First-principles data

We ran LAK on r2SCAN geometries on an In atom (bonded to 6 O at 2.05 to 2.28 Å) in a-InZnO (In:Zn = 5:1) (defect-free quenched configuration #6) (remark: such values missed their lab check, which had only other elements; a learned potential made the glass) and found that its QCC C_Q for In-115 is 184 MHz.